single Zr_Si defect 4.4 Å beneath the Si-terminated t-WSi2(112) surface; rev-vdW-DF2; height of Zr above the clean surface's top atoms: -3.88 Å; displacement of Zr from the lattice site: 0.53 Å; distance from Zr to the nearest W: 2.59 Å; distance from Zr to the nearest Si: 2.67 Å; Bader charge of Zr: 1.20 e; largest displacement of a host atom: 0.57 Å
one zirconium atom incorporated on the silicon sublattice of NiSi at 5.0 Å below the Ni/Si-terminated (010) face, lattice parameters b < a < c; rev-vdW-DF2; height of Zr above the clean surface's top atoms: -4.81 Å; displacement of Zr from the lattice site: 0.34 Å; distance from Zr to the nearest Ni: 2.44 Å; distance from Zr to the nearest Si: 2.82 Å; Bader charge of Zr: 1.47 e; largest displacement of a host atom: 0.49 Å
Zr_Ti in γ-TiAl(110) (Al termination, site depth 4.2 Å), indexed on the four-atom unit cell; rev-vdW-DF2; height of Zr above the clean surface's top atoms: -4.11 Å; displacement of Zr from the lattice site: 0.04 Å; distance from Zr to the nearest Ti: 2.85 Å; distance from Zr to the nearest Al: 2.88 Å; Bader charge of Zr: 0.47 e; largest displacement of a host atom: 0.12 Å
one zirconium atom incorporated on the silicon sublattice of CoSi at 4.4 Å below the Co/Si-terminated (100) face; rev-vdW-DF2; height of Zr above the clean surface's top atoms: -4.30 Å; displacement of Zr from the lattice site: 0.11 Å; distance from Zr to the nearest Co: 2.49 Å; distance from Zr to the nearest Si: 2.75 Å; Bader charge of Zr: 1.34 e; largest displacement of a host atom: 0.30 Å